{"compound": "reaction Rh(C2H4)2(acac)(g) → Rh(s) + 17/4 C(s) + CO2(g) + 15/4 CH4(g)", "system": "acac: acetylacetonate", "method": "RPBE//rev-vdW-DF2", "remark": "this method missed its lab check, putting depositions too far uphill", "electronic reaction energy [eV]": -3.81, "reaction free energy with each gas at 1 bar (200 °C) [eV]": -6.25, "reaction free energy with each gas at 1 bar (300 °C) [eV]": -6.71, "reaction free energy with each gas at 1 bar (400 °C) [eV]": -7.15}
{"compound": "reaction Sc(acac)3(g) + 3 [AlI3]2(g) + 6 H2(g) → Al3Sc(s) + 3 Al(acac)I2(g) + 12 HI(g)", "system": "acac: acetylacetonate", "method": "r2SCAN+rVV10//rev-vdW-DF2", "remark": "this method missed its lab check, putting depositions too far uphill", "electronic reaction energy [eV]": 12.20, "reaction free energy with each gas at 1 bar (200 °C) [eV]": 8.22, "reaction free energy with each gas at 1 bar (300 °C) [eV]": 7.48, "reaction free energy with each gas at 1 bar (400 °C) [eV]": 6.76}
{"compound": "the reaction 11/2 [Al(N(CH3)2)3]2(g) + RuF5(g) → RuAl6(s) + 5 Al(N(CH3)2)2F(g) + 23/2 HN(CH3)2(g) + 23/2 CH3NCH2(g)", "method": "r2SCAN+rVV10//rev-vdW-DF2", "remark": "this method missed its lab check, putting depositions too far uphill", "electronic reaction energy [eV]": 18.92, "reaction free energy with each gas at 1 bar (200 °C) [eV]": -0.58, "reaction free energy with each gas at 1 bar (300 °C) [eV]": -4.34, "reaction free energy with each gas at 1 bar (400 °C) [eV]": -8.06}
{"compound": "reaction 3 MoO2Cl2(g) → Mo(s) + 2 MoOCl3(g) + 2 O2(g)", "method": "rev-vdW-DF2", "remark": "this method missed its lab check, putting depositions too far uphill", "electronic reaction energy [eV]": 10.37, "reaction free energy with each gas at 1 bar (200 °C) [eV]": 9.42, "reaction free energy with each gas at 1 bar (300 °C) [eV]": 9.23, "reaction free energy with each gas at 1 bar (400 °C) [eV]": 9.04}
{"compound": "reaction 2 Rh(s) + SiH4(g) → Rh2Si(s) + 2 H2(g)", "method": "r2SCAN+rVV10//rev-vdW-DF2", "remark": "not checked against measurements", "electronic reaction energy [eV]": -2.44, "reaction free energy with each gas at 1 bar (200 °C) [eV]": -2.97, "reaction free energy with each gas at 1 bar (300 °C) [eV]": -3.07, "reaction free energy with each gas at 1 bar (400 °C) [eV]": -3.17}
{"compound": "reaction Ru(acac)3(g) + 9/2 H2(g) → Ru(s) + 3 CH3CCH(g) + 3 C2H2(g) + 6 H2O(g)", "system": "acac: acetylacetonate", "method": "rev-vdW-DF2", "remark": "this method missed its lab check, putting depositions too far uphill", "electronic reaction energy [eV]": 10.95, "reaction free energy with each gas at 1 bar (200 °C) [eV]": 5.22, "reaction free energy with each gas at 1 bar (300 °C) [eV]": 4.02, "reaction free energy with each gas at 1 bar (400 °C) [eV]": 2.84}
{"compound": "deposition of MoSi2(s) from MoBr4(g) and 8 SiH3Cl(g), releasing 2 SiBr2(g), 4 SiCl2(g) and 12 H2(g)", "method": "optB88-vdW//rev-vdW-DF2", "remark": "this method missed its lab check, putting depositions too far uphill", "electronic reaction energy [eV]": 4.54, "reaction free energy with each gas at 1 bar (200 °C) [eV]": -1.20, "reaction free energy with each gas at 1 bar (300 °C) [eV]": -2.26, "reaction free energy with each gas at 1 bar (400 °C) [eV]": -3.33}
{"compound": "reaction CoH(PF3)4(g) + 2 SiH2I2(g) → CoSi(s) + SiI4(g) + 4 PF3(g) + 5/2 H2(g)", "method": "optB88-vdW//rev-vdW-DF2", "remark": "this method missed its lab check, putting depositions too far uphill", "electronic reaction energy [eV]": 0.88, "reaction free energy with each gas at 1 bar (200 °C) [eV]": -2.37, "reaction free energy with each gas at 1 bar (300 °C) [eV]": -2.98, "reaction free energy with each gas at 1 bar (400 °C) [eV]": -3.57}
{"compound": "reaction W((CH3)3CN)2(N(CH3)2)2(g) + 2/3 Si3H8(g) → WSi2(s) + 2 CH3C(CH2)CH3(g) + 2 CH3NCH2(g) + 5/3 H2(g) + 2 NH3(g)", "method": "rev-vdW-DF2", "remark": "this method missed its lab check, putting depositions too far uphill", "electronic reaction energy [eV]": 1.24, "reaction free energy with each gas at 1 bar (200 °C) [eV]": -3.03, "reaction free energy with each gas at 1 bar (300 °C) [eV]": -3.86, "reaction free energy with each gas at 1 bar (400 °C) [eV]": -4.69}
{"compound": "reaction 13/2 [Al(N(CH3)2)3]2(g) + 12 Ti(CH3)Cl3(g) → Ti3Al(s) + 12 Al(N(CH3)2)2(CH3)(g) + 9 TiCl4(g) + 15/2 HN(CH3)2(g) + 15/2 CH3NCH2(g)", "method": "rev-vdW-DF2", "remark": "this method missed its lab check, putting depositions too far uphill", "electronic reaction energy [eV]": 22.90, "reaction free energy with each gas at 1 bar (200 °C) [eV]": 6.67, "reaction free energy with each gas at 1 bar (300 °C) [eV]": 3.49, "reaction free energy with each gas at 1 bar (400 °C) [eV]": 0.34}
{"compound": "the reaction Rh(CH2CHCH2)3(g) + 18 N2O(g) → Rh(s) + 9 CO2(g) + 15/2 H2(g) + 18 N2(g)", "method": "optB88-vdW//rev-vdW-DF2", "remark": "this method missed its lab check, putting depositions too far uphill", "electronic reaction energy [eV]": -42.97, "reaction free energy with each gas at 1 bar (200 °C) [eV]": -55.17, "reaction free energy with each gas at 1 bar (300 °C) [eV]": -57.27, "reaction free energy with each gas at 1 bar (400 °C) [eV]": -59.43}
{"compound": "the reaction RuF5(g) + 9/2 SiHCl3(g) → RuSi(s) + 9/4 SiCl4(g) + 5/4 SiF4(g) + 9/2 HCl(g)", "method": "rev-vdW-DF2", "remark": "this method missed its lab check, putting depositions too far uphill", "electronic reaction energy [eV]": -8.44, "reaction free energy with each gas at 1 bar (200 °C) [eV]": -9.57, "reaction free energy with each gas at 1 bar (300 °C) [eV]": -9.79, "reaction free energy with each gas at 1 bar (400 °C) [eV]": -10.01}
{"compound": "Ir(CH2CHCH2)3(g) + 9 NH3(g) → Ir(s) + 9 HCN(g) + (33/2) H2(g)", "method": "rev-vdW-DF2", "remark": "this method missed its lab check, putting depositions too far uphill", "electronic reaction energy [eV]": 18.14, "reaction free energy with each gas at 1 bar (200 °C) [eV]": 4.64, "reaction free energy with each gas at 1 bar (300 °C) [eV]": 2.60, "reaction free energy with each gas at 1 bar (400 °C) [eV]": 0.52}
{"compound": "reaction CoH(PF3)4(g) + 2 Al(CH3)2Cl(g) → CoAl(s) + Al(CH3)Cl2(g) + 4 PF3(g) + 2 CH3(g) + CH4(g)", "method": "RPBE//rev-vdW-DF2", "remark": "this method missed its lab check, putting depositions too far uphill", "electronic reaction energy [eV]": 3.14, "reaction free energy with each gas at 1 bar (200 °C) [eV]": -0.60, "reaction free energy with each gas at 1 bar (300 °C) [eV]": -1.30, "reaction free energy with each gas at 1 bar (400 °C) [eV]": -1.99}
{"compound": "Ni(PF3)4(g) + 1/3 Si3H8(g) → NiSi(s) + 4 PF3(g) + 4/3 H2(g)", "method": "rev-vdW-DF2", "remark": "this method missed its lab check, putting depositions too far uphill", "electronic reaction energy [eV]": 0.65, "reaction free energy with each gas at 1 bar (200 °C) [eV]": -2.34, "reaction free energy with each gas at 1 bar (300 °C) [eV]": -2.90, "reaction free energy with each gas at 1 bar (400 °C) [eV]": -3.44}
{"compound": "reaction 11 Al3Ti(s) + Ti(CH3)2Cp2(g) → 12 TiC(s) + 33 Al(s) + 8 H2(g)", "method": "rev-vdW-DF2", "remark": "this method missed its lab check, putting depositions too far uphill", "electronic reaction energy [eV]": -4.27, "reaction free energy with each gas at 1 bar (200 °C) [eV]": -10.56, "reaction free energy with each gas at 1 bar (300 °C) [eV]": -11.47, "reaction free energy with each gas at 1 bar (400 °C) [eV]": -12.38}
{"compound": "Ni(CO)4(g) + 2 SiH4(g) → NiSi2(s) + 4 CO(g) + 4 H2(g)", "method": "r2SCAN+rVV10//rev-vdW-DF2", "remark": "this method missed its lab check, putting depositions too far uphill", "electronic reaction energy [eV]": 1.53, "reaction free energy with each gas at 1 bar (200 °C) [eV]": -1.66, "reaction free energy with each gas at 1 bar (300 °C) [eV]": -2.26, "reaction free energy with each gas at 1 bar (400 °C) [eV]": -2.87}
{"compound": "the reaction Co(acac)3(g) + 2 SiH2I2(g) → CoSi2(s) + 2 CH3CCH(g) + 3 CH2CO(g) + 3 CO(g) + 7/2 H2(g) + 4 HI(g)", "system": "acac: acetylacetonate", "method": "RPBE//rev-vdW-DF2", "remark": "this method missed its lab check, putting depositions too far uphill", "electronic reaction energy [eV]": 12.00, "reaction free energy with each gas at 1 bar (200 °C) [eV]": 1.37, "reaction free energy with each gas at 1 bar (300 °C) [eV]": -0.50, "reaction free energy with each gas at 1 bar (400 °C) [eV]": -2.37}
{"compound": "reaction 3 RhSi(s) + SiH4(g) → Rh3Si4(s) + 2 H2(g)", "method": "r2SCAN+rVV10//rev-vdW-DF2", "remark": "not checked against measurements", "electronic reaction energy [eV]": -0.26, "reaction free energy with each gas at 1 bar (200 °C) [eV]": -0.77, "reaction free energy with each gas at 1 bar (300 °C) [eV]": -0.87, "reaction free energy with each gas at 1 bar (400 °C) [eV]": -0.97}
{"compound": "TaI5(g) + 13/4 SiH3CH3(g) → TaSi2(s) + 5/4 SiI4(g) + 13/4 H2(g) + 13/4 CH4(g)", "method": "r2SCAN+rVV10//rev-vdW-DF2", "remark": "this method missed its lab check, putting depositions too far uphill", "electronic reaction energy [eV]": -2.54, "reaction free energy with each gas at 1 bar (200 °C) [eV]": -4.06, "reaction free energy with each gas at 1 bar (300 °C) [eV]": -4.38, "reaction free energy with each gas at 1 bar (400 °C) [eV]": -4.71}
{"compound": "reaction 5 Ni(CH2CHCH2)2(g) + 3/2 [AlCl3]2(g) → Ni5Al3(s) + 11/2 C2H4(g) + 19/2 C2H2(g) + 9 HCl(g)", "method": "r2SCAN+rVV10//rev-vdW-DF2", "remark": "this method missed its lab check, putting depositions too far uphill", "electronic reaction energy [eV]": 27.80, "reaction free energy with each gas at 1 bar (200 °C) [eV]": 13.62, "reaction free energy with each gas at 1 bar (300 °C) [eV]": 11.02, "reaction free energy with each gas at 1 bar (400 °C) [eV]": 8.43}
{"compound": "deposition of TiSi2(s) from TiBr4(g) and 8 SiH3Cl(g), releasing 2 SiBr2(g), 4 SiCl2(g) and 12 H2(g)", "method": "rev-vdW-DF2", "remark": "this method missed its lab check, putting depositions too far uphill", "electronic reaction energy [eV]": 7.62, "reaction free energy with each gas at 1 bar (200 °C) [eV]": 1.73, "reaction free energy with each gas at 1 bar (300 °C) [eV]": 0.64, "reaction free energy with each gas at 1 bar (400 °C) [eV]": -0.46}
{"compound": "reaction Pt(CH3)2(cod)(g) + SiH3N(CH3)2(g) → PtSi(s) + CH3NCH2(g) + 5 C2H2(g) + 6 H2(g)", "system": "cod: 1,5-cyclooctadiene", "method": "r2SCAN+rVV10//rev-vdW-DF2", "remark": "this method missed its lab check, putting depositions too far uphill", "electronic reaction energy [eV]": 13.60, "reaction free energy with each gas at 1 bar (200 °C) [eV]": 5.20, "reaction free energy with each gas at 1 bar (300 °C) [eV]": 3.77, "reaction free energy with each gas at 1 bar (400 °C) [eV]": 2.31}
{"compound": "the reaction 3 IrCp(CO)2(g) + 10 SiH2I2(g) → Ir3Si5(s) + 3 CpH(g) + 5 SiI4(g) + 6 CO(g) + 17/2 H2(g)", "method": "rev-vdW-DF2", "remark": "this method missed its lab check, putting depositions too far uphill", "electronic reaction energy [eV]": -2.27, "reaction free energy with each gas at 1 bar (200 °C) [eV]": -7.32, "reaction free energy with each gas at 1 bar (300 °C) [eV]": -8.29, "reaction free energy with each gas at 1 bar (400 °C) [eV]": -9.25}